DFT results

| formula | functional | remark | result |
|---|---|---|---|
| P4/nmm CaHBr(001) covered by P4mm BaTiO₃(100) | r2SCAN+rVV10 | - | work of interfacial separation 0.47 J/m2; interface dipole potential step ΔV 0.94 eV |
| P6̄c2 BaTiSi₃O₉(112̄0) covered by P3₁21 GeO₂(101̄0) | r2SCAN+rVV10 | - | work of interfacial separation 1.21 J/m2; interface dipole potential step ΔV -0.06 eV |
| P4₁2₁2 SiO₂(001) covered by Pnma Ni₂Si(001) | r2SCAN+rVV10 | this method failed a lab check: work of separation | work of interfacial separation 1.26 J/m2 |
| I41/amd BaCu2O2(001) on R-3m NaInSe2(10-14) | r2SCAN+rVV10 | - | work of interfacial separation 0.87 J/m2; interface dipole potential step ΔV -0.94 eV |